First-principles data

compound, symmetry, system, theory, remark, result
N2 adsorbed on Rh(111) precovered with 3.0 CH2CHCH2 per nm², -, 1.01 nm² cell, rev-vdW-DF2, -, shortest adsorbate-to-substrate N–Rh bond distance 1.90 Å; N–N bond length in the adsorbate 1.12 Å
O on N's site with added H near the interface of Al2O3 on GaN(0001), -, "distance from interface 2 6.2 Å, within GaN, (000-1) N-face in contact with Al2O3", HISS, one site in one model; the passivant doesn't stay bonded at the defect; the same calculation in HSE06 missed its lab check, +2/0 trap level above the GaN valence band edge 2.68 eV
InGaZnO4, P2/m, "(Ga(Zn) + Zn(Ga)) complex, ordered cations, spin moment of 1 μB in the +1 charge state and 0 μB in the 0 charge state, with the +1 state in a metastable geometry", HSE06, "such barriers missed their lab check, and real ones can be far lower", classical electron capture barrier at charge +1 from the configuration coordinate diagram 0.58 eV
reaction SiHCl3* → SiCl3* + H* on Si-terminated C54-TiSi2(111) precovered with 3.9 (Cp) per nm², -, surface cell area 1.82 nm², harmonic transition-state theory on rev-vdW-DF2, "this method missed its lab check on clean surfaces' barriers; the layer has a lower arrangement that the search missed; DFT didn't follow the whole path; the saddle is mainly another motion than the bond's breaking; may be too fast, as any rise to the separated fragments isn't counted", "log10 of the rate constant of the forward reaction in s⁻¹ at 200 °C -6.4; log10 of the rate constant of the forward reaction in s⁻¹ at 300 °C -3.2; log10 of the rate constant of the forward reaction in s⁻¹ at 400 °C -1.0; log10 of the reactive sticking coefficient at 300 °C, neglecting site blocking by the layer -16.3"
ScAl, Pm-3m, "Bi migration by the vacancy mechanism, on Al's site, paired with a vacancy of Al, rich limits set by the pure elements or spontaneous vacancies, ignoring other compounds", r2SCAN, "this method missed its lab check; the whole cell distorts, so it may depend on the cell's size; an upper bound; diffusion in real samples may be far faster", "activation energy of diffusion with equilibrium vacancies, Sc-rich 2.71 eV; activation energy of diffusion with equilibrium vacancies, Al-rich 3.69 eV"
amorphous indium zinc oxide with an atomic In:Zn ratio of 2:1, -, "Zn atom (bonded to 4 O; 2.36 Å from the defect) at interstitial H (charge +1; as a hydroxyl; nearest metals Zn at 2.4 Å, In at 2.8 Å, In at 2.8 Å, In at 2.9 Å and In at 3.2 Å)", HSE06 on r2SCAN geometries, such values missed their lab check; a learned potential made the glass, nuclear quadrupole coupling constant C_Q of ⁶⁷Zn 26.5 MHz
clean Ge(100)-p(2×2) with buckled dimers, -, "band of the antisymmetric deformation of CH3 bonded to C (mixed with the antisymmetric deformation of CH3 bonded to N; scissor of CH2 bonded to C and N; 9 modes per cell) at the reacting site after the step Hf(NEtMe)4 → Hf(NEtMe)3* + NEtMe*, cell area 1.3 nm²", r2SCAN+rVV10, the product may have lower forms, "intensity-weighted centroid of the harmonic frequencies 1468 cm^-1; harmonic freq. (deuterated, H → D) 1055 cm^-1"
α-cristobalite SiO2(101) with 4.9 single silanols per nm², -, "C atom (in C16H41N4Nb; bonded to 2 H, N and C; C-N 1.50 Å, C-C 1.51 Å) of reacted Nb(NtBu)(NEt2)3 (turned into C16H41N4Nb (with H2 from the slab, on O)), coverage 0.61 per nm²", r2SCAN ΔSCF on r2SCAN+rVV10 geometries, not checked against measurements; other products may be lower, "core-level C 1s binding-energy shift (relative to C bonded to 2 H, N and C in gaseous Nb(NtBu)(NEt2)3, a mean over 6 such atoms) 0.03 eV; initial-state part of the C 1s shift (relative to C bonded to 2 H, N and C in gaseous Nb(NtBu)(NEt2)3, a mean over 6 such atoms) 0.68 eV; final-state (screening) part of the C 1s shift (relative to C bonded to 2 H, N and C in gaseous Nb(NtBu)(NEt2)3, a mean over 6 such atoms) -0.65 eV"
MoH2(cyclo[CCHCHCHCH])Cp adsorbed on Mo/Si-terminated tetragonal MoSi2(110), -, -, RPBE//rev-vdW-DF2, "the same calculation in rev-vdW-DF2 missed its lab check; an adsorbate's ring lies on the surface, and has nearly left its metal", "formation energy (reference species: Mo(s), CH4(g), H2(g)) 11.75 eV"
antipolar Pbca Hf0.5Zr0.5O2 (100) slab in vacuum (6 cation layers), -, "indexed with a = 10.0 Å, b = 5.2 Å, c = 5.1 Å, alternating Hf/Zr layers, coverage of 2 HCl per 27 Å² surface cell on each side", PBEsol on r2SCAN+rVV10 geometries, not checked against measurements; the bare film is only metastable, E_ads per HCl on the clean slab (negative if exothermic) -1.727 eV
the aqueous oxidation of the Si-Si bond of SiF3-SiH3 (a cluster model of silicon) by H2O2 with F⁻, -, "3 further explicit waters, etchant at 1 mol/L, its parts already together, an alternative to the lowest path found, multistep oxidation", LC-ωPBE-D3(BJ)/SMD//B3LYP-D4, this method missed its lab check, maximum Gibbs energy rise from the reactants or any minimum to a later transition state at 25 °C 58.8 kJ/mol
ZnTe, -, "point defect H(Te), q = +1, H relaxed off-site to a vacancy–interstitial-like geometry, no electron–phonon scattering, defect density 1e20 cm⁻³", PBEsol (partly with r2SCAN force constants) + T-matrix and Boltzmann transport, the same calculation in r2SCAN missed its lab check on dopants that give free carriers; the defect's scattering is probably a little low, lattice thermal conductivity (LTC) at T = 200 K 8.94 W m⁻¹ K⁻¹; lattice thermal conductivity (LTC) at T = 400 K 5.80 W m⁻¹ K⁻¹; lattice thermal conductivity (LTC) at T = 600 K 4.32 W m⁻¹ K⁻¹